DFT results

## Si(111) capped by a monolayer of H, one on each topmost Si, etch step (*Si)3SiH + HF(g) + NH3(g) → (*Si)3SiF + H2(g) + NH3(g) (HF replacing H, with NH3 as the proton's relay), surface unit cell of 1.15 nm²
RPBE//r2SCAN+rVV10 results
remark: r2SCAN+rVV10 missed its lab check on barriers
activation energy from the adsorbed state: 0.97 eV
energy of the transition state relative to the isolated reactants: 0.61 eV
transition-state energy relative to the adsorbed products: 1.47 eV

## m-HfO₂(001), clean surface, etch step SF6(g) → 2 F (each on 2 Hf) + SF4 (on 1 O) (SF6 breaking its S-F bond), surface unit cell of 1.06 nm²
RPBE//r2SCAN+rVV10 results
remark: not checked against measurements; the surface is metastable, as it has a lower form
activation energy from the adsorbed state: 0.87 eV
energy of the transition state relative to the isolated reactants: 1.27 eV
E_b,rev: 3.48 eV
effective activation energy E_a,eff (largest uphill climb from any state to a later one): 1.27 eV

## amorphous SiO₂ film surface with an areal OH density of 4.1/nm², reaction C8H11O3Si* + H* → C8H12O3Si at a full inhibitor layer of trimethoxy(phenyl)silane (bound by SiPh(OMe)3 + H* → SiC8H11O2* + CH4O; 2.1 per nm²), 1.45 nm² surface unit cell
HSE06-D3(BJ)//r2SCAN+rVV10 results
remark: r2SCAN+rVV10 missed its lab check on layers' densities and losses; one patch of a glass that a learned potential made; the reference surface relaxed to a lower form; the slab has a lower form
ΔE‡: 1.70 eV
reaction energy to the adsorbed products: 1.69 eV
energy change of reaction, with the gaseous product released from the surface: 2.93 eV
energy cost of desorbing the volatile by-product: 1.24 eV

## amorphous InGaZnO₄ film surface with an areal OH density of 6.9/nm², reaction C6H6N* + H* → aniline at a full inhibitor layer of aniline (bound by aniline + OH* → C6H6N* + H2O; 4.3 per nm²), 1.16 nm² surface unit cell
rev-vdW-DF2//r2SCAN+rVV10 results
remark: r2SCAN+rVV10 missed its lab check on layers' densities and losses; one patch of a glass that a learned potential made; the slab has a lower form
ΔE‡: 1.45 eV
reaction energy to the adsorbed products: 0.56 eV
energy change of reaction, with the gaseous product released from the surface: 1.39 eV
energy cost of desorbing the volatile by-product: 0.84 eV

## bare Si0.5Ge0.5(100), with buckled dimers (p(2×2)), reaction Si2H6 → SiH2(SiH3)* + H*, 1.22 nm² cell
r2SCAN+rVV10 results
remark: this method missed its lab check on barriers; a lower path may exist; one random arrangement of the alloy
activation barrier from the adsorbed state: 0.19 eV
apparent barrier (transition state vs. separated reactants): -0.44 eV